First-principles data

orthorhombic SnCu2SiO6 (Pmm2) by HISS (remark: not the ground state) → min. optical phonon freq. at Γ (imag. as negative) 28.04 1/cm
monoclinic ZnCu2GeS3Te (Cm), +1.5% shear strain between [001] and [010] by SevenNet-l3i5+D3(BJ) (machine-learned potential) → min. optical phonon freq. at Γ (imag. as negative) 59.17 1/cm